Simulation summary

We ran PET-OMAD-S (machine-learned potential) on PtAu3Sn4 (space group No. 10) and found that its bulk modulus is 96 GPa. When Pb3HfF10 (space group Pmmm) is calculated with LDA (remark: doubtful), the hole effective mass mh* harmonically averaged over directions is 1.742 m₀. When WZr3Si4 (space group Pm) is calculated with r²SCAN, the calculated electronic band gap is 0.00 eV. We ran GGA-PBEsol on SiO2 (space group P6222) (+2% biaxial strain in the (10-10) plane) and found that its me* is 0.52 m₀. When SiO2 (amorphous) is measured, the electron mass is 0.5 m_e (film, tunnelling effective mass, thermally grown thin oxide, Fowler-Nordheim tunnelling).